| formula | space group | case | theory | remark | Ta-rich equilibrium activation enthalpy of diffusion via V_Si, with its most stable site as the zero of energy [eV] | activation energy for Si-vacancy-mediated diffusion at equilibrium under Si-rich conditions, referenced to the most stable site [eV] |
|---|---|---|---|---|---|---|
| hexagonal Si2 Ta1 | P6_222, no. 180 | In impurity, rich limits from the elemental reference phases or the onset of spontaneous vacancy formation, neglecting secondary compound phases | optB86b-vdW on r²SCAN geometries | the same calculation in r2SCAN missed its lab check | 1.95 | 2.63 |